Computed values

amorphous SiO2 with 4.1 OH per nm², MoO2Cl2 adsorbed on a full inhibitor layer of trimethoxy(propyl)silane (bound by Si(nPr)(OMe)3 + H* → SiC5H13O2* + CH4O; 2.8 per nm²), less one molecule per cell,, 1.45 nm² cell by transition-state theory on r2SCAN+rVV10 (remark: not checked against measurements; one patch of a glass that a learned potential made; the slab has a lower form; with estimated vibrations) => Arrhenius activation energy for molecular desorption (400 °C) 0.83 eV, log10 of the prefactor of molecular desorption in s⁻¹ at 400 °C 17.6, log10 k_des (k_des in s⁻¹) for desorption of the intact molecule at 250 °C 9.6, log10 k_des (k_des in s⁻¹) for desorption of the intact molecule at 400 °C 11.4, log10 k_des (k_des in s⁻¹) for desorption of the intact molecule at 550 °C 12.5
bare W(110) slab, TaCl5 adsorbed, 1.13 nm² supercell by transition-state theory on rev-vdW-DF2//r2SCAN+rVV10 (remark: this method missed its lab check on desorption) => Arrhenius activation energy for molecular desorption (250 °C) 3.96 eV, log10 k_des (k_des in s⁻¹) for desorption of the intact molecule at 150 °C -29.6, log10 k_des (k_des in s⁻¹) for desorption of the intact molecule at 250 °C -20.6, log10 k_des (k_des in s⁻¹) for desorption of the intact molecule at 350 °C -14.5, log10 k_des (k_des in s⁻¹) for desorption of the intact molecule at 450 °C -10.1
amorphous Al2O3 with 7.2 OH per nm², MoCl5 adsorbed on a full inhibitor layer of butylsilane (bound by SiH3(nBu) + H* → SiC4H11* + H2; 2.7 per nm²), less one molecule per cell,, 1.11 nm² cell by transition-state theory on HSE06-D3(BJ)//r2SCAN+rVV10 (remark: not checked against measurements; one patch of a glass that a learned potential made; the slab has a lower form; with estimated vibrations) => Arrhenius activation energy for molecular desorption (400 °C) 1.38 eV, log10 k_des (k_des in s⁻¹) for desorption of the intact molecule at 250 °C 4.9, log10 k_des (k_des in s⁻¹) for desorption of the intact molecule at 400 °C 7.9, log10 k_des (k_des in s⁻¹) for desorption of the intact molecule at 550 °C 9.7
bare Ru(0001) slab, HfCl4 adsorbed on a full inhibitor layer of (dimethylamino)trimethylsilane (bound by SiMe3(NMe2) → SiC5H14N* + ½ H2; 1.9 per nm²), less one molecule per cell,, 1.57 nm² supercell by transition-state theory on optB88-vdW//r2SCAN+rVV10 (remark: not checked against measurements; with estimated vibrations) => Arrhenius activation energy for molecular desorption (250 °C) 2.66 eV, log10 k_des (k_des in s⁻¹) for desorption of the intact molecule at 150 °C -14.1, log10 k_des (k_des in s⁻¹) for desorption of the intact molecule at 250 °C -8.0, log10 k_des (k_des in s⁻¹) for desorption of the intact molecule at 350 °C -3.9
amorphous Si₃N₄ with surface densities of 4.3 NH₂ and 4.3 NH per nm², (benzene)(1,3-cyclohexadiene)ruthenium adsorbed on a full inhibitor layer of acetic acid (bound by AcOH + NH2* → C2H3O2* + NH3; 4.3 per nm²), less one molecule per cell,, 1.16 nm² supercell by transition-state theory on HSE06-D3(BJ)//r2SCAN+rVV10 (remark: not checked against measurements; one patch of a glass that a learned potential made; the slab has a lower form; with estimated vibrations) => Arrhenius activation energy for molecular desorption (250 °C) 0.73 eV, log10 k_des (k_des in s⁻¹) for desorption of the intact molecule at 150 °C 9.2, log10 k_des (k_des in s⁻¹) for desorption of the intact molecule at 250 °C 10.9, log10 k_des (k_des in s⁻¹) for desorption of the intact molecule at 350 °C 12.0
amorphous HfO₂ with 6.7 OH/nm², tetrakis(dimethylamido)hafnium adsorbed on a full inhibitor layer of trimethoxy(propyl)silane (bound by Si(nPr)(OMe)3 + H* → SiC5H13O2* + CH4O; 2.5 per nm²), less one molecule per cell,, 1.19 nm² supercell by transition-state theory on ωB97M-V//r2SCAN+rVV10 (remark: not checked against measurements; one patch of a glass that a learned potential made; with estimated vibrations) => Arrhenius activation energy for molecular desorption (250 °C) 0.94 eV, log10 k_des (k_des in s⁻¹) for desorption of the intact molecule at 150 °C 7.9, log10 k_des (k_des in s⁻¹) for desorption of the intact molecule at 250 °C 10.1, log10 k_des (k_des in s⁻¹) for desorption of the intact molecule at 350 °C 11.5
bare TiN(100), bis(ethylcyclopentadienyl)ruthenium adsorbed on a full inhibitor layer of thiophene (bound by thiophene → C4H3S* + ½ H2; 3.9 per nm²), less one molecule per cell,, 1.78 nm² cell by transition-state theory on r2SCAN+rVV10 (remark: not checked against measurements; with estimated vibrations) => Arrhenius activation energy for molecular desorption (250 °C) 1.09 eV, log10 of the prefactor of molecular desorption in s⁻¹ at 250 °C 18.2, log10 k_des (k_des in s⁻¹) for desorption of the intact molecule at 150 °C 5.3, log10 k_des (k_des in s⁻¹) for desorption of the intact molecule at 250 °C 7.8, log10 k_des (k_des in s⁻¹) for desorption of the intact molecule at 350 °C 9.4
native copper oxide modeled as Cu₂O(100) with 5.6 bridging OH nm⁻², H2O adsorbed on a full inhibitor layer of butanethiol (bound by BuSH + OH* → C4H9S* + H2O; 5.6 per nm²), 1.43 nm² supercell by transition-state theory on optB88-vdW//r2SCAN+rVV10 (remark: r2SCAN+rVV10 missed its lab check on layers' densities and losses) => Arrhenius activation energy for molecular desorption (250 °C) 0.05 eV, log10 k_des (k_des in s⁻¹) for desorption of the intact molecule at 150 °C 12.5, log10 k_des (k_des in s⁻¹) for desorption of the intact molecule at 250 °C 12.6, log10 k_des (k_des in s⁻¹) for desorption of the intact molecule at 350 °C 12.7, log10 k_des (k_des in s⁻¹) for desorption of the intact molecule at 450 °C 12.7